Computed values

NpPb2S6Tl3 in C2/m, No. 12 / r2SCAN+rVV10 / electron effective mass along [010]: 2.5 m0 / effective mass of electrons at an angle of 11° to the normal of the ab plane: 3.7 m0 / electron m* at 11° relative to the a axis: 9.5 m0
GeTe2 in I-42d, No. 122 / r2SCAN+rVV10 / ab-plane effective electron mass: 0.39 m0 / electron effective mass along c: 0.37 m0
Al2MgO4 in R3m, No. 160 / r²SCAN / ab-plane effective electron mass: 0.42 m0 / electron effective mass along c: 0.57 m0
Br6KNaW in P-31c, No. 163 / r2SCAN+U+rVV10 / ab-plane effective electron mass: 2.2 m0 / electron effective mass along c: 2.0 m0
CdK2S4Zn2 in C2/m, No. 12 / r²SCAN / electron effective mass along [010]: 0.27 m0 / effective electron mass at 4° to the [10−1] direction: 0.28 m0 / effective mass of electrons at an angle of 26° to the normal of the ab plane: 0.31 m0
BiCaCl6Cs in P312, No. 149 / r2SCAN+rVV10 / ab-plane effective electron mass: 1.4 m0 / electron effective mass along c: 1.2 m0
Cs3BaMn2F9 in P-3m1 / r2SCAN+U / ab-plane effective electron mass: 0.47 m0 / electron effective mass along c: 0.48 m0
Li2Na2O4Pt in C2/m, No. 12 / r²SCAN / electron effective mass along [010]: 0.70 m0 / electron effective mass along c: 0.93 m0 / electron effective mass perpendicular to the bc plane: 9.0 m0
Ac2S6ScTm in P2_1/c, No. 14 / r²SCAN / electron effective mass perpendicular to the ab plane: 0.94 m0 / electron effective mass along [010]: 0.98 m0 / effective electron mass in the a direction: 1.7 m0
CoNbSe3Tl in P2_1/m, No. 11 / r²SCAN / electron effective mass along [010]: 0.35 m0 / me* (10° from a*): 1.9 m0 / me* (10° from [001]): 4.1 m0
AgCrGeSe3 in Cmcm, No. 63 / r²SCAN / electron effective mass along c: 0.77 m0 / electron effective mass along [010]: 1.8 m0 / effective electron mass in the a direction: 2.1 m0
As2Rb2S6Sn in P-3, No. 147 / r2SCAN+rVV10 / ab-plane effective electron mass: 0.33 m0 / electron effective mass along c: 1.8 m0